Within harmonic transition-state theory on rev-vdW-DF2, the reaction Co(tmeda)Cl2* → Co(CH3N(CH2)CH2CH2N(CH3)CH3)Cl2* + H* on Co/Si-terminated CoSi(100) precovered with 3.8 I per nm² (1.56 nm² cell, tmeda: tetramethylethylenediamine) (remark: this method missed its lab check on clean surfaces' barriers; the search may have missed a lower arrangement of the layer; any barrier to entering the layer is left out; may be too fast, as any rise to the separated fragments isn't counted) is found to have a log10 of the probability of reaction per impinging gas molecule at 300 °C, provided the layer does not block it of 0.0.
Within RPBE//rev-vdW-DF2, SiH3 adsorbed on Si-terminated PtSi(011) (axes b < a < c) precovered with 3.8 CH2CHCH2 per nm² (lateral cell area: 1.58 nm²) (remark: the same calculation in rev-vdW-DF2 missed its lab check on clean surfaces) is found to have an energy of formation from SiH₄(g) and H₂(g) of -0.14 eV and an adsorption energy difference from the bare surface (positive if weaker) of 0.46 eV.
Within optB88-vdW//rev-vdW-DF2, the reaction SiH₃Cl* → SiH₂Cl* + H* on Ru/Si-terminated CsCl-type RuSi(110) with 3.1 PF₃ per nm² preadsorbed (lateral cell area: 0.97 nm²) (remark: not checked against measurements; it may split as it lands) is found to have a reaction energy for separately adsorbed reactants and products of -0.21 eV.
Within PBEsol ΔSCF on r²SCAN+rVV10 geometries, an O atom (bonded to C and Si) of intact adsorbed (3-aminopropyl)triethoxysilane on clean Mo(110) (coverage 0.65 × 10¹⁴ cm⁻²) (remark: not checked against measurements; the hole is probably overscreened in this small cell; a charge-transfer final state, so the main line may lie higher) is found to have a core-level O 1s binding-energy shift (relative to O bonded to C and Si in gaseous APTES, after adding the adsorbate-free surface's work function) of 0.35 eV.